First-principles data

## Sr₂GdCu₃O₇ [Pmmm, #47]
DFT-r2SCAN results
cell volume per atom: 12.5 Å³ per atom

## Sb2TeSe2 [C2/m]
DFT-r2SCAN results
B_0: 18 GPa

## Co3Al2Sn2 [Immm], (011) surface
DFT-r2SCAN results
specific surface energy: 1.60 J/m²

## A15 Ta₃Sn, (100) surface plane
DFT-r2SCAN results
electron work function: 4.03 eV